First-principles data

PbSn(BO$_3$)$_2$ in R$\bar{3}$, #148 / an optimally tuned hybrid (PBE-based) / tuned share of exact exchange at short range 28.7 % / spread of the Wannier function that it's tuned on 0.92 Å²
GeNb$_2$O$_6$ in C2/c, #15 / an optimally tuned hybrid (PBE-based) / tuned share of exact exchange at short range 25.0 % / spread of the Wannier function that it's tuned on 3.07 Å²